First-principles data

monoclinic Zr<sub>6</sub>Ir<sub>5</sub>Pd (P2/m) by r²SCAN => enthalpy of formation -0.84 eV atom⁻¹
tetragonal Ca<sub>2</sub>MgPt<sub>4</sub>Si<sub>3</sub> (P-4m2) by r²SCAN => K<sub>0</sub> 124 GPa